Simulation summary

Within r2SCAN meta-GGA, AgBiZnO4 (space group Imma, no. 74) is found to have an average phonon frequency ⟨ω⟩ of 270 1/cm, a Debye temperature from the first moment of the phonon density of states of 517 K, a maximum phonon gap width Δω_max of 0 1/cm, a ZPE of 50.2 meV atom⁻¹ and a constant-volume specific heat (Cv, 298 K) of 0.330 J g⁻¹ K⁻¹.